DFT results

[MACE-MPA-0 (machine-learned potential)] Ti4IrNi3 in P4/mmm: formation energy = -0.5 eV per atom
[PBE0@PBE] Ga2AlAs2Sb in Imm2, +1.5% uniaxial strain along [100]: computed smallest direct gap = 1.647 eV
[GW (G0W0@PBE)] Hf3 O8 Si1 in #12: computed smallest direct gap = 4.388 eV
[SevenNet-0 (machine-learned potential)] Pb2SbNbO6 in Amm2, +0.8% biaxial strain in the (001) plane: volume = 17 Å³ per atom